Computed values

With PET-OMat-S+D3(BJ) (machine-learned potential), we obtain for Al1 In2 N5 Sc2 (R3̄m, #166) a formation energy of -1.01 eV/atom.
With PBEsol, we obtain for Au5 Ni1 (P4/mmm, #123) (at the lattice parameters of Pt₅Ni) an average nearest-neighbour interatomic distance of 2.645 angstrom and an Au-site bond length averaged over the 12 nearest neighbours of 2.749 angstrom.
With RPA@r2SCAN, we obtain for LiTaO2 (P63/mmc) a formation energy of -2.57 eV/atom.
With HSE06+D3, we obtain for B2 C8 Hg1 N8 (P3̄m1, #164) (-3% (0001) biaxial strain) (remark: without LO-TO splitting) a highest phonon wavenumber at q = 0 (without LO–TO splitting) of 2430 cm-1.
With HSE06, we obtain for Ag7 P1 (Fm3̄m, #225) a theoretical band gap of 0.00 eV.
With PET-OMAD-S (machine-learned potential), we obtain for Ga1 Hg1 Se2 (R3̄m, #166) a wavenumber of the lowest-lying optical phonon at the Brillouin zone centre (negative if imaginary) of 65.36 cm-1.
With HSE06, we obtain for Al1 Cu1 Rh2 (P4/mmm, #123) a formation energy of -0.66 eV/atom.
With LDA, we obtain for BaBeSnO4 (Cm) a m_e* of 0.45 m_e.
Calculations on stannite Cu₂HgSnSe₄ with r2SCAN yield a wavenumber of the lowest-lying optical phonon at the Brillouin zone centre (negative if imaginary) of 35.97 cm-1.
With optB86b-vdW, we obtain for Cu2 In3 Ti1 Zr2 (Amm2, #38) (remark: doubtful: it includes the strain energy of another functional's geometry) a formation energy of -0.22 eV/atom.
With LDA, we obtain for rock-salt ZrC (Fm3̄m, #225) (uniaxially strained by -2% along [111]) an electronic DOS in a window of about ±0.2 eV centered on the Fermi energy of 0.155 states/eV per atom and a ⟨v_F⟩ of 5.320 10⁵ m/s.
Calculations on Ag1 Al3 Pd3 (Imm2, #44) with r2SCAN yield a mean interatomic distance between palladium and its 12 nearest neighbouring atoms of 2.790 angstrom.
Calculations on Al2 S1 Se2 (Cc, #9) with PBEsol yield an average ε_∞ of 5.816 and a directionally averaged long-wavelength refractive index of 2.412.
Calculations on Ti1 V1 (P2₁/m, #11) with HSE06 (remark: doubtful: it includes the strain energy of another functional's geometry) yield a formation energy of 0.11 eV/atom.
With PBEsol, we obtain for Al3 Cu2 Mo1 (P4/mmm, #123) a wavenumber of the lowest-lying optical phonon at the Brillouin zone centre (negative if imaginary) of 80.52 cm-1.
Calculations on Au1 Ba4 C2 Li1 O10 (I4̄2m, #121) with r2SCAN+D3(BJ) yield a m_e* of 1.87 m_e.